First-principles data

Formula, Symmetry, System, Theory, Calculated electronic band gap [eV]
trigonal B2PAs, "P3m1, no. 156", -1.2% equibiaxial strain in (0001), GW (G0W0@PBE), 1.45